Calculated properties

BaCrS₂(001) surface (P4/nmm, no. 129), 9.0 Å thin film / TASK / work function 3.01 eV
B20 chromium monogermanide(001) surface, 4.7 Å thin film / GGA-PBEsol / work function 4.54 eV